Formula  Symmetry  System  Functional  Remark  Result
a-SiO2 (4.1 OH/nm²)  -  band of the umbrella of CH3 bonded to C (mixed with the wag of CH2 bonded to C and N; 3 modes per cell) at the reacting site after the step O-H* + Hf(NEtMe)4 → O-Hf(NEtMe)3* + HNEtMe, A_cell = 1.5 nm²  r²SCAN+rVV10  such values missed their lab check in r2SCAN+rVV10; one small patch, and a learned potential made the glass; the product may have lower forms  intensity-weighted mean harmonic frequency 1401 cm^-1
diamond cubic Si  Fd-3m  Sn on Si's site next to interstitial N, charge -1, Cs symmetry, local vibrational mode: the highest of 3  DFT-r2SCAN  -  harmonic wavenumber 914 cm^-1; harmonic vibrational frequency (64-site supercell, single k-point) 918 cm^-1; harmonic frequency ω with nitrogen-15 substituted for the defect's nitrogen-14 atom 889 cm^-1